Simulation summary

Task: estimate the r2SCAN+rVV10 with HSE06 band edges result for a TiRu (100) contact on BaTe (100) (remark: this method failed a lab check: a barrier's change between two metals on one substrate).
Answer: ΦBn 0.554 eV and ΦBp 1.49 eV

Q: What does r2SCAN+rVV10 with HSE06 band edges give for a TiRu (100) contact on CaGa2As2 (11-20) (remark: this method failed a lab check: a barrier's change between two metals on one substrate)?
A: The ΦBn is 0.885 eV and the ΦBp is -0.482 eV.

Task: estimate the r2SCAN+rVV10 with HSE06 band edges result for the Pb (111)–SnO2 (100) interface.
Answer: ΦBn -0.767 eV

Q: What does r2SCAN+rVV10 with HSE06 band edges give for a Ti5Si3 (10-10) contact on SiC (110) [F-43m] (remark: this method failed a lab check: a barrier's change between two metals on one substrate)?
A: The ΦBn is 0.639 eV and the ΦBp is 1.58 eV.
In experiments on Ti5Si3 on SiC (α), the Schottky barrier for electrons is 0.9 eV (n-type, polycrystalline silicide contact).

Q: What does r2SCAN+rVV10 with HSE06 band edges give for P42/mnm MoO2(100) on Pn-3m SiC2N4(100), fit 4 (remark: this method failed a lab check: a barrier's change between two metals on one substrate)?
A: The ΦBn is 3.53 eV and the ΦBp is 2.03 eV.

Task: estimate the r2SCAN with HSE06 band edges result for Tb on CdSe (0001) (remark: this method failed a lab check: a barrier's change between two contacts on one III–V crystal; this method failed a lab check: a barrier's change between two nitrides or other such compounds on Si or Ge; 4f levels left out).
Answer: ΦBn -0.548 eV and ΦBp 1.96 eV

Q: What does r2SCAN+rVV10 with HSE06 band edges give for R32 Ni3S2(10-11) on Fm-3m Li2O(111) (remark: this method failed a lab check: a barrier's change between two metals on one substrate)?
A: The ΦBn is 4.37 eV and the ΦBp is 2.29 eV.

Q: What does r2SCAN+rVV10 with HSE06 band edges give for a Cu (100) contact to ML TiS3 (remark: the sheet didn't stay whole; this method failed a lab check: a barrier's change between two contacts, against spectra)?
A: The ΦBn is 0.304 eV and the ΦBp is 0.811 eV.

Task: estimate the r2SCAN+rVV10 with HSE06 band edges result for Im-3m Li(100) on I4/mmm Ba2ZrS4(001) (remark: this method failed a lab check: a barrier's change between two metals on one substrate).
Answer: ΦBn -0.865 eV and ΦBp 2.23 eV

Q: What does r2SCAN+rVV10 with HSE06 band edges give for Ag(111) on ZrO2(110) (polar orthorhombic hafnia structure)?
A: The ΦBn is 2.32 eV.

Q: What does r2SCAN+rVV10 with HSE06 band edges give for Pm-3m YbPd(111) on R-3c Al2O3(0001) (remark: this method failed a lab check: a barrier's change between two metals on one substrate)?
A: The ΦBn is 3.76 eV and the ΦBp is 4.44 eV.

Q: What does r2SCAN+rVV10 with HSE06 band edges give for a TiAl (101) contact on Zn2SiO4 (21-31) (remark: this method failed a lab check: a barrier's change between two metals on one substrate)?
A: The ΦBn is 0.880 eV and the ΦBp is 3.97 eV.

Task: estimate the r2SCAN+rVV10 with HSE06 band edges result for a Cu3Al (021) contact on BaZrN2 (001) (remark: this method failed a lab check: a barrier's change between two metals on one substrate).
Answer: ΦBn 0.274 eV and ΦBp 1.71 eV

Task: estimate the r2SCAN with HSE06 band edges result for YAs on GaAs (100) (remark: this method failed a lab check: a barrier's change between two contacts on one III–V crystal; this method failed a lab check: a barrier's change between two nitrides or other such compounds on Si or Ge).
Answer: ΦBn 1.10 eV and ΦBp 0.123 eV

Q: What does r2SCAN+rVV10 with HSE06 band edges give for Pmmn Cu3Ge(001) on P63mc GaN(10-10) (remark: this method failed a lab check: a barrier's change between two metals on one substrate)?
A: The ΦBn is 1.47 eV and the ΦBp is 1.72 eV.

Q: What does r2SCAN with HSE06 band edges give for IrSi on In2AsP(001) (remark: this method failed a lab check: a barrier's change between two contacts on one III–V crystal; this method failed a lab check: a barrier's change between two nitrides or other such compounds on Si or Ge)?
A: The ΦBn is 0.0485 eV and the ΦBp is 0.702 eV.

Task: estimate the r2SCAN+rVV10 with HSE06 band edges result for a Nb (100) contact to ML PtTe2 (remark: the sheet didn't stay whole; this method failed a lab check: a barrier's change between two contacts, against spectra).
Answer: ΦBn 1.45 eV and ΦBp -0.797 eV

Task: estimate the r2SCAN+rVV10 with HSE06 band edges result for a Ba3SnO (110) contact on Ca3GeO (121) (remark: this method failed a lab check: a barrier's change between two metals on one substrate).
Answer: ΦBn 0.622 eV and ΦBp -0.0128 eV

Task: estimate the r2SCAN with HSE06 band edges result for WGe2 on InAs(110) (remark: this method failed a lab check: a barrier's change between two contacts on one III–V crystal; this method failed a lab check: a barrier's change between two nitrides or other such compounds on Si or Ge).
Answer: ΦBn -0.436 eV and ΦBp 0.685 eV

Q: What does r2SCAN+rVV10 with HSE06 band edges give for the Ir (001)–CaWO4 (001) interface?
A: The ΦBn is 1.83 eV.

Q: What does r2SCAN+rVV10 with HSE06 band edges give for a RuB2 (110) contact on MgMoO4 (110) (remark: this method failed a lab check: a barrier's change between two metals on one substrate)?
A: The ΦBn is 1.10 eV and the ΦBp is 4.01 eV.

Task: estimate the r2SCAN+rVV10 with HSE06 band edges result for a ZrGe2 (010) contact on CaSe (100) (remark: this method failed a lab check: a barrier's change between two metals on one substrate).
Answer: ΦBn 0.442 eV and ΦBp 2.40 eV

Q: What does r2SCAN+rVV10 with HSE06 band edges give for a CuAl2 (211) contact on LaP (100) (remark: this method failed a lab check: a barrier's change between two metals on one substrate)?
A: The ΦBn is -0.371 eV and the ΦBp is 0.446 eV.

Task: estimate the r2SCAN+rVV10 with HSE06 band edges result for a Co (0001) contact to ML SnSe (remark: the sheet didn't stay whole; this method failed a lab check: a barrier's change between two contacts, against spectra).
Answer: ΦBn 0.702 eV and ΦBp 0.843 eV

Task: estimate the r2SCAN+rVV10 with HSE06 band edges result for a Mg (0001) contact on AgInS2 (101), lattice match 4 (remark: this method failed a lab check: a barrier's change between two metals on one substrate).
Answer: ΦBn -0.168 eV and ΦBp 1.62 eV

Task: estimate the r2SCAN+rVV10 with HSE06 band edges result for a Ni3B (001) contact on MgCN2 (01-12) (remark: this method failed a lab check: a barrier's change between two metals on one substrate).
Answer: ΦBn 2.41 eV and ΦBp 2.61 eV

Task: estimate the r2SCAN+rVV10 with HSE06 band edges result for Pnma Co2Si(001) on Pm-3m CsBr(110) (remark: this method failed a lab check: a barrier's change between two metals on one substrate).
Answer: ΦBn 2.11 eV and ΦBp 3.46 eV

Q: What does r2SCAN+rVV10 with HSE06 band edges give for Ir(001) on ZrO2(101) (tetragonal zirconia structure)?
A: The ΦBn is 2.35 eV.

Q: What does r2SCAN+rVV10 with HSE06 band edges give for monolayer PdS2 on Sn(100) (remark: this method failed a lab check: a barrier's change between two contacts, against spectra)?
A: The ΦBn is 0.474 eV and the ΦBp is 1.76 eV.

Task: estimate the r2SCAN+rVV10 with HSE06 band edges result for a TiGe2 (010) contact on SrAu2O4 (110) (remark: this method failed a lab check: a barrier's change between two metals on one substrate).
Answer: ΦBn 1.08 eV and ΦBp 2.05 eV

Q: What does r2SCAN+rVV10 with HSE06 band edges give for a hexagonal C (0001) contact on Te3SeO8 (001) (remark: this method failed a lab check: a barrier's change between two metals on one substrate)?
A: The ΦBn is 1.45 eV and the ΦBp is 2.46 eV.

Q: What does r2SCAN with HSE06 band edges give for NbB2 on GaAs (100) (remark: this method failed a lab check: a barrier's change between two contacts on one III–V crystal; this method failed a lab check: a barrier's change between two nitrides or other such compounds on Si or Ge)?
A: The ΦBn is 0.516 eV and the ΦBp is 0.710 eV.